Calculated properties

[r2SCAN+rVV10] GaAl4P5 [P63mc], no spin: calculated band gap = 1.98 eV
[hybrid DFT (HSE06)] MgP₄Te [Pc, No. 7]: calculated band gap = 0.78 eV
[rev-vdW-DF2] tantalum trifluoride [Immm, No. 71]: calculated band gap = 0.00 eV
[r2SCANh] K₂CdSiTe₂Se₂ [Fmm2, No. 42]: calculated band gap = 2.46 eV
[hybrid DFT (HSE06)] Sn₄GeSbI [F222, No. 22]: calculated band gap = 0.64 eV
[hybrid DFT (HSE06)] MgHf₄TiCo₅Sb₅Te [P3m1, No. 156]: calculated band gap = 0.53 eV
[DFT (PBEsol)] La4Al3 [P6/mmm]: calculated band gap = 0.00 eV
[HSEsol] ZnBeTe2 [I-42d]: calculated band gap = 2.67 eV
[HSE06+D3] AgZnAuSiTe₄ [I-4, No. 82]: calculated band gap = 1.35 eV
[HSEsol] CdZnP₄ [Pc, No. 7]: calculated band gap = 2.07 eV
[hybrid DFT (HSE06)] Ca₄SbBr₅ [Cmmm, No. 65]: calculated band gap = 2.46 eV
[r2SCAN+rVV10] LiPtTe₂ [P-3m1, No. 164]: calculated band gap = 0.00 eV
[GW (G0W0 from r2SCAN)] CsLiBe2I3Cl3 [P1]: calculated band gap = 6.89 eV
[hybrid DFT (HSE06)] CuAl₃Sb₂Te₂ [P-4m2, No. 115]: calculated band gap = 1.63 eV
[hybrid DFT (HSE06)] Be2ClF7 [Cc]: calculated band gap = 5.98 eV
[DD-RSH-CAM with spin-orbit coupling] CuAu-ordered GaAlAs₂: calculated band gap = 1.93 eV
[hybrid DFT (HSE06)] CuTiON [R3m]: calculated band gap = 2.33 eV
[DFT (r2SCAN)] Dy₆ReO₁₂ [P2₁/c, No. 14] (remark: 4f levels left out): calculated band gap = 0.67 eV
[hybrid DFT (HSE06)] K₄Mg₂ZrTiSi₄ [P-42m, No. 111]: calculated band gap = 0.71 eV
[hybrid DFT (HSE06)] SrTi₂O₅ [C2, No. 5]: calculated band gap = 3.45 eV
[DFT (PBEsol)] MnIrSi₃ [Pbcn, No. 60]: calculated band gap = 0.70 eV
[hybrid DFT (HSE06)] Cu2MgSiSeS3 [Cm]: calculated band gap = 2.68 eV
[hybrid DFT (HSE06)] La3Ag3Bi4 [I-43d]: calculated band gap = 0.76 eV
[DFT (r2SCAN)] Cs3Ag [P21/m]: calculated band gap = 0.00 eV
[r2SCAN+rVV10] InSbSi₂Te₆ [R3, No. 146]: calculated band gap = 0.70 eV
[r2SCANh] La₁₄Ti₁₂O₄₅ [P312, No. 149]: calculated band gap = 4.07 eV
[r2SCAN+rVV10] MgIn₂SnAs₄ [I-42m, No. 121]: calculated band gap = 0.64 eV
[hybrid DFT (HSE06)] Sn₄Te₃Se [Pm, No. 6]: calculated band gap = 0.74 eV
[hybrid DFT (HSE06)] Cu₂Be₃Te₄ [P-4m2, No. 115]: calculated band gap = 1.59 eV
[r2SCAN+U] K₃CoO₄ [Fmm2, No. 42]: calculated band gap = 1.09 eV
[r2SCAN+U] Ag₃NiCoMnO₆ [C2, No. 5]: calculated band gap = 1.17 eV
[hybrid DFT (HSE06)] CdBe₃Te₄ [I-42m, No. 121]: calculated band gap = 2.73 eV